Simulation summary

At the r²SCAN level, TiHf2MgN4 (P4/mmm) shows a ΔHf of -1.8 eV atom⁻¹.
According to r²SCAN, Fe2RuRh3Sn2 (Pn-3m) has a V/N of 15 Å3/atom.
According to r2SCAN+U, V7Ti16PtO40 (P-1) has a bulk elastic modulus of 185 GPa.
According to r²SCAN, FeAl (Imma) has a total magnetic moment per atom of 0.0 Bohr magnetons per atom.